First-principles data

| compound | space group | case | functional | remark | result |
|---|---|---|---|---|---|
| GaAlN2(11-20) slab | No. 156 | film 9.4 angstroms in thickness | PBEsol | - | mean distance to the nearest neighbour 1.865 Å; distance between the film's outermost nuclei 7.979 Å; shortest distance between two atoms 1.797 Å |
| WMo3(110) slab | No. 67 | film 3.9 angstroms in thickness | PBE | - | mean distance to the nearest neighbour 2.462 Å; distance between the film's outermost nuclei 2.272 Å; shortest distance between two atoms 2.333 Å |
| GaTaC2(11-20) slab | No. 160 | film 3.4 angstroms in thickness | PBE | - | mean distance to the nearest neighbour 1.970 Å; distance between the film's outermost nuclei 1.876 Å; shortest distance between two atoms 1.952 Å |
| hcp scandium(0001) slab | No. 194 | film 5.2 angstroms in thickness | PBE | - | mean distance to the nearest neighbour 3.043 Å; distance between the film's outermost nuclei 2.365 Å; shortest distance between two atoms 3.043 Å |
| Ga2AlAs2Sb(010) slab | No. 44 | film 8.3 angstroms in thickness | PBEsol | - | mean distance to the nearest neighbour 2.478 Å; distance between the film's outermost nuclei 6.838 Å; shortest distance between two atoms 2.424 Å |
| SnPtS2Se2 | No. 12 | 2D slab, 2 layers thick | PBE+D3(BJ) | - | mean distance to the nearest neighbour 2.483 Å; height between the outermost atoms 8.851 Å; mean spacing of the layers 5.699 Å |
| TiSnSSe3 | No. 6 | 2D slab, 3 layers thick | PBE+D3(BJ) | - | mean distance to the nearest neighbour 2.540 Å; height between the outermost atoms 15.10 Å; mean spacing of the layers 5.966 Å |
| HfNiSi | - | (110) thin film, thickness t ≈ 10 Å (ordered-cell indices), Pd substitution at the outermost Hf sites | PBEsol | - | mean distance to the nearest neighbour 2.376 Å; height between the outermost atoms 8.718 Å; distance from a replaced site to the nearest atom of the rest of the film 2.388 Å |
| w-BN | P63mc | (11-20) surface, 3.8 Å film | PBEsol | - | mean distance to the nearest neighbour 1.458 Å; distance between the film's outermost nuclei 2.526 Å; shortest distance between two atoms 1.415 Å |
| PdAu | P2/m | (001) surface, 11.5 Å film | PBEsol | - | mean distance to the nearest neighbour 2.791 Å; distance between the film's outermost nuclei 9.246 Å; shortest distance between two atoms 2.784 Å |
| TaMo(100) slab | No. 65 | film 6.5 angstroms in thickness | PBE | - | mean distance to the nearest neighbour 2.652 Å; distance between the film's outermost nuclei 4.712 Å; shortest distance between two atoms 2.635 Å |
| PtPdS4 | No. 10 | 2D slab, 1 layer thick | PBE+D3(BJ) | - | mean distance to the nearest neighbour 2.389 Å; height between the outermost atoms 2.509 Å; lattice constant a 3.527 Å; lattice constant b 6.106 Å |
| rock-salt CaO | Fm-3m | (110) surface, 8.6 Å film | PBE | - | mean distance to the nearest neighbour 2.311 Å; distance between the film's outermost nuclei 6.606 Å; shortest distance between two atoms 2.281 Å |
| InGa3As2Sb2(11-20) slab | No. 156 | film 8.6 angstroms in thickness | r2SCAN | - | mean distance to the nearest neighbour 2.518 Å; distance between the film's outermost nuclei 7.657 Å; shortest distance between two atoms 2.404 Å |
| TiMo | - | (010) thin film, ~9 Å thick ({110} of the parent cubic lattice), outermost Ti replaced by Nb | PBEsol | - | mean distance to the nearest neighbour 2.645 Å; height between the outermost atoms 7.073 Å; distance from a replaced site to the nearest atom of the rest of the film 2.650 Å |
| rock-salt titanium carbide(001) slab | No. 225 | film 10.7 angstroms in thickness | PBEsol | - | mean distance to the nearest neighbour 2.112 Å; distance between the film's outermost nuclei 8.656 Å; shortest distance between two atoms 2.066 Å |
| AlOCl | Pmmn | sheet, 2 layers | r2SCAN+D3(BJ) | - | mean distance to the nearest neighbour 2.001 Å; height between the outermost atoms 12.76 Å; mean spacing of the layers 7.780 Å |
| aluminium phosphate (AlPO4) | No. 4 | (001) slab, film 4.5 angstroms in thickness | PBEsol | - | mean distance to the nearest neighbour 1.578 Å; distance between the film's outermost nuclei 2.392 Å; shortest distance between two atoms 1.531 Å |
| zinc-blende tantalum carbide(110) slab | - | film 5.0 angstroms in thickness | LDA | - | mean distance to the nearest neighbour 2.020 Å; distance between the film's outermost nuclei 3.559 Å; shortest distance between two atoms 2.001 Å |
| MgZn2Te3(11-20) slab | No. 156 | film 8.7 angstroms in thickness | PBEsol | - | mean distance to the nearest neighbour 2.619 Å; distance between the film's outermost nuclei 7.359 Å; shortest distance between two atoms 2.575 Å |
| Sr2SeS | P4/mmm | (110) surface, 6.2 Å film | r2SCAN | - | mean distance to the nearest neighbour 3.005 Å; distance between the film's outermost nuclei 3.260 Å; shortest distance between two atoms 2.924 Å |
| TiCrC2(11-20) slab | No. 166 | film 5.9 angstroms in thickness | PBEsol | doubtful | mean distance to the nearest neighbour 1.946 Å; distance between the film's outermost nuclei 4.496 Å; shortest distance between two atoms 1.858 Å |
| La2SSe2(11-20) slab | No. 187 | film 9.3 angstroms in thickness | PBE | - | mean distance to the nearest neighbour 2.829 Å; distance between the film's outermost nuclei 7.448 Å; shortest distance between two atoms 2.627 Å |
| ilmenite-type zinc metastannate(10-11) slab | - | film 8.8 angstroms in thickness | PBE | - | mean distance to the nearest neighbour 2.010 Å; distance between the film's outermost nuclei 8.770 Å; shortest distance between two atoms 1.930 Å |
| CoNi6(100) slab | No. 12 | film 14.9 angstroms in thickness | PBEsol | - | mean distance to the nearest neighbour 2.412 Å; distance between the film's outermost nuclei 13.91 Å; shortest distance between two atoms 2.353 Å |
| sodium yttrium fluoride (NaYF4) | No. 166 | (11-20) slab, film 3.9 angstroms in thickness | PBE | - | mean distance to the nearest neighbour 2.175 Å; distance between the film's outermost nuclei 2.548 Å; shortest distance between two atoms 2.132 Å |
| HfZrS4 | No. 12 | 2D slab, 2 layers thick | PBE+D3(BJ) | - | mean distance to the nearest neighbour 2.541 Å; height between the outermost atoms 8.689 Å; mean spacing of the layers 5.768 Å |
| Hf4SeS3Te4 | - | 2D slab | PBE | - | mean distance to the nearest neighbour 2.675 Å; height between the outermost atoms 3.415 Å; lattice constant a 7.620 Å; mean distance from Se to its 3 nearest neighbours 2.682 Å; mean distance from S to its 3 nearest neighbours 2.542 Å |
| TaGaAs | C2 | (001) surface, 4.5 Å film | PBEsol | - | mean distance to the nearest neighbour 2.597 Å; distance between the film's outermost nuclei 2.843 Å; shortest distance between two atoms 2.559 Å |
| antimony(III) telluride (Sb2Te3) | No. 62 | 2D slab, 2 layers thick | PBE+D3(BJ) | - | mean distance to the nearest neighbour 2.902 Å; height between the outermost atoms 12.63 Å; mean spacing of the layers 6.693 Å |
| hcp rhenium(10-10) slab | No. 194 | film 11.9 angstroms in thickness | PBEsol | - | mean distance to the nearest neighbour 2.685 Å; distance between the film's outermost nuclei 10.06 Å; shortest distance between two atoms 2.642 Å |
| InGaAl2N4(100) slab | No. 82 | film 4.6 angstroms in thickness | PBEsol | - | mean distance to the nearest neighbour 1.807 Å; distance between the film's outermost nuclei 3.449 Å; shortest distance between two atoms 1.471 Å |